Calculated properties

We ran DFT-HSE06 on ScHfSn in P4/nmm, No. 129 and found that its wavenumber of the lowest-lying optical phonon at the Brillouin zone centre (negative if imaginary) is 90.79 cm⁻¹.
We ran DFT-PBEsol on AlB2-type YB2 and found that its near-Fermi-level density of states (DOS, window half-width ≈ 0.4 eV) is 0.352 states/eV per atom, its direction-averaged Drude plasma frequency is 5.282 eV, its Drude plasma frequency for light polarized in the basal plane is 5.506 eV, its Drude ħω_p (c-axis component) is 4.803 eV, its ⟨ρλ⟩ (orientational average) is 11.16 10⁻¹⁶ Ω m² and its ρλ perpendicular to the c-axis is 10.07 10⁻¹⁶ Ω m².
We ran DFT-r2SCAN on KNa2BiBr6 in R3 (+1.6% biaxial strain in the (0001) plane) and found that its wavenumber of the lowest-lying optical phonon at the Brillouin zone centre (negative if imaginary) is 44.79 cm⁻¹.
When Sb2O2Se in I4/mmm, No. 139 is calculated with DFT-r2SCAN, the calculated minimum direct band gap is 1.272 eV.
We ran DFT-PBEsol on YScO2H2 in P-4m2 and found that its second-order elastic constant C13 is 82.49 GPa, its second-order elastic constant C33 is 276.1 GPa, its second-order elastic constant C44 is 72.24 GPa, its Voigt-Reuss-Hill Poisson ratio ν_VRH is 0.265, its isotropic aggregate VP is 7.647 km/s and its vt (polycrystal) is 4.327 km/s.
When GeBiTe3 in R-3, No. 148 is calculated with PBEsol+D3(BJ), the second-order elastic constant C44 is 32.07 GPa and the Voigt-Reuss-Hill Poisson ratio ν_VRH is 0.269.
When Mg2YSi2 in P4/mmm, No. 123 is calculated with HSEsol, the near-Fermi-level density of states (DOS, window half-width ≈ 0.2 eV) is 0.255 states/eV per atom, the modulus of rigidity (Hill average) is 49.29 GPa, the polycrystalline Young's modulus (Hill) is 121.8 GPa, the second-order elastic constant C11 is 145.4 GPa, the second-order elastic constant C12 is 40.85 GPa and the second-order elastic constant C13 is 29.02 GPa.
We ran DFT-HSE06 on NbAu2 in P6/mmm, No. 191 (4 GPa) (remark: without LO-TO splitting) and found that its ω_max(Γ) is 178 cm⁻¹.